Calculated properties

formula	space group	system	theory	remark	result
Si0.5Ge0.5(100)-(2×1), with one Cl on each dimer atom	-	etch step H(g) → H (on the site's neighbour Si), with the surface's Ge-Si parted (the first reaction of H• near the Ge-Si back bond of (*Si)2(*SiCl)GeCl), near the site: one Si that starts bonded to Si at 2.34, Ge at 2.39, Ge at 2.40 and Ge at 2.40 Å, 1.22 nm² cell	RPBE//r²SCAN+rVV10	not checked against measurements; one random arrangement of the alloy	energy change on adsorption of the intact reactant (negative if bound) 0.06 eV; energy of the product state with respect to the non-interacting reactants -1.06 eV
amorphous Ga-Zn oxide (Ga:Zn = 1:1)	-	Zn atom (bonded to 4 O; 2.52 Å from the defect) at interstitial H (charge -1; as a hydroxyl; nearest metals Zn at 2.4 Å, Zn at 2.5 Å, Ga at 2.6 Å, Ga at 2.7 Å and Zn at 2.7 Å)	r²SCAN	such values missed their lab check; a learned potential made the glass; metals trap two of the electrons; includes a lasting rearrangement of the glass	C_Q (e²qQ/h) of ⁶⁷Zn -26.4 MHz; quadrupole asymmetry parameter η 0.53
short-circuited W(110)/Hf0.5Zr0.5O2(001)/W(110) capacitor with a polar Pca2_1 film	-	8 cation planes thick, ordered alloy, bcc W strained to fit the film, abrupt single-domain model, polarization counted from cubic fluorite, with 1/2 O added and 1/2 H added for each outermost cation at its top interface, at the top electrode	PBEsol on r²SCAN+rVV10 geometries	the same calculation in r2SCAN+rVV10 missed its lab check; includes any change in the interface's bonding	electron barrier change ΔΦn upon polarization switching (away from the electrode minus toward it) -0.11 eV
monoclinic indium gallium zinc oxide InGaZnO4	P2/m, no. 10	complex formed by Si substituting for Ga and the In vacancy, ordered cation arrangement, at the In site with 6 O nearest neighbours, mean distance 2.19 Å, net magnetization 2 μB in charge state +2 and 1 μB in charge state +1	HISS	the same atoms are lower as another defect; such barriers missed their lab check, and real ones can be far lower	Eb,n (classical, CC diagram, q = +2 before capture) 0.44 eV; non-radiative electron-capture barrier by Marcus theory, starting from charge state +2 0.48 eV; hole capture barrier Eb (classical, CCD, initial charge state q = +1) 0.01 eV; ΔEb for h⁺ capture (Marcus), initial charge state +1 0.01 eV
low-cristobalite SiO2 (101) facet terminated by single silanols at 4.9/nm²	-	C atom (in C4H12NO3Si; bonded to 3 H and C; one of 2 alike) of the adsorbed product of the step O-SiH2(NEt2)* + O3 → O-SiH(NEt2)(OOOH)* (earlier: SiH2(NEt2)2 binds at O-H and loses NEt2 as HNEt2), at a coverage of 0.61/nm²	r²SCAN ΔSCF on r²SCAN+rVV10 geometries	its lab check passed, but had no case like this; the product may have lower forms	EB(C 1s) (adsorbate-free surface E_vac = 0, calibrated to one experimental line) 290.23 eV
otherwise H-saturated Si(110)	-	reaction PH3(g) → PH2* + H* (dissociative adsorption) at two top atoms that face each other across a trough (bare Si and bare Si), in-plane supercell area 1.25 nm²	r²SCAN+rVV10	-	P-Si bond length of the newly formed bond in the product 2.28 Å; H-Si bond length of the newly formed bond in the product 1.49 Å
V_O + H + F complex near the a-HfO2/a-InGaZnO4 interface	-	a-HfO2 side of interface 1, d = 0.0 Å	HSE06	one site in one model; includes a wider rearrangement of the stack; not checked against measurements	Eb relative to isolated H and F atoms (positive if bound), charge state q = 0 before and after binding 6.14 eV
amorphous In-Ga oxide (In:Ga = 2:1)	-	O atom (bonded to 2 In and 2 Ga at 1.88 to 2.31 Å), defect-free, quenched sample 8	r²SCAN	such values missed their lab check; a learned potential made the glass	C_Q(¹⁷O) 2.90 MHz; quadrupole asymmetry parameter η 0.21
bare (101) surface of anatase TiO2	-	surface Ti atom (bonded to 5 O, and to O of the adsorbate; 0.8 Å below the adsorbate-free surface's top heavy atom; one of 2 alike) beside intact adsorbed RuO4, at a coverage of 0.86/nm²	r²SCAN ΔSCF on r²SCAN+rVV10 geometries	its lab check passed, but had no case like this; its calibration, in a metal, may not carry over; less sure for a transition metal in a compound	EB(Ti 2p3/2) (adsorbate-free surface E_vac = 0, calibrated to one experimental line) 463.29 eV
a-In–Ga–Zn–O with cation ratio In:Ga:Zn = 5:1:3	-	O atom (neighbours Zn at 1.92 Å (which has 4 O), In at 2.06 Å (5 O), In at 2.18 Å (5 O), In at 2.59 Å (4 O); 3.6 Å from the defect) at an O vacancy (charge 0; the missing O was bonded to 2 In, 1 Ga and 1 Zn; nearest metals In at 1.7 Å, In at 1.9 Å, Zn at 2.6 Å, Ga at 3.2 Å and Ga at 3.3 Å), 1 eV line broadening, absolute energy scale set by the measured peak of ZnO	LAK with a full core hole on r²SCAN geometries	such values missed their lab check; a learned potential made the glass	O K-edge absorption onset at a cross section of 0.25 Mb 530.83 eV; center of gravity of the O K-edge absorption from 528 to 548 eV 538.47 eV; O K-edge XAS peak position (1st of 4 peaks) 534.0 eV; O K-edge XAS peak position (peak 2 of 4) 537.7 eV; O K-edge absorption peak energy (3rd of 4 peaks) 540.6 eV; O K-edge XAS peak position (4th of 4 peaks) 545.3 eV
amorphous In-Zn oxide (In:Zn = 2:1)	-	In atom (bonded to 6 O; 3.34 Å from the defect) at interstitial H (charge -1; as a hydroxyl; nearest metals In at 2.4 Å, In at 2.7 Å, In at 2.7 Å, In at 3.3 Å and In at 3.4 Å)	HSE06 on r²SCAN geometries	such values missed their lab check, which had only other elements; a learned potential made the glass; it may ionize in a larger cell; metals trap two of the electrons, and in HSE06 such forms are almost never as stable as charge +1	C_Q (e²qQ/h) of ¹¹⁵In 224 MHz
a-In–Ga–Zn–O with cation ratio In:Ga:Zn = 2:1:3	-	O atom (neighbours Ga at 1.93 Å (which has 4 O), In at 2.08 Å (5 O), In at 2.23 Å (6 O); 1.95 Å from the defect) at an O vacancy (charge +2; the missing O was bonded to 3 In and 1 Zn; nearest metals In at 2.1 Å, In at 2.4 Å, In at 2.7 Å, Zn at 2.8 Å and Zn at 3.4 Å), 1 eV line broadening, absolute energy scale set by the measured peak of ZnO	r²SCAN with half a core hole	not checked against measurements; a learned potential made the glass; includes a lasting rearrangement of the glass	oxygen K-edge photoabsorption cross section at peak 1 of 4 1.12 Mb; cross section at the 2nd of 4 maxima in the O K-edge NEXAFS 0.95 Mb; O K-edge NEXAFS cross section at the 3rd of 4 maxima 0.56 Mb; photoabsorption cross-section σ at O K-edge peak 4 of 4 0.60 Mb